GaAlBN3 [P63mc] by DFT-LDA => effective mass of electrons 0.82 m_e
chalcopyrite copper indium diselenide [I$\bar{4}$2d, tetragonal], +3% uniaxial deformation along [110] by GGA-PBE => calculated E$_{gap}$ 0.0 eV; vs observed: unstrained CuInSe2 (I-42d): band gap 1.0 eV
PbGe$_{11}$ [P3m1, trigonal] by PET-OMAD-S (machine-learned potential) => Hill shear modulus 31.52 GPa, Hill-averaged Young's modulus 79.78 GPa, second-order elastic constant C$_{11}$ 100.1 GPa, second-order elastic constant C$_{12}$ 36.54 GPa, second-order elastic constant C$_{13}$ 29.60 GPa, second-order elastic constant C$_{33}$ 119.2 GPa
ordered HgS$_{0.5}$Te$_{0.5}$ [Cm, monoclinic] by DFT-LDA (remark: doubtful: it includes the strain energy of another functional's geometry) => formation energy from the elements -0.1 eV per atom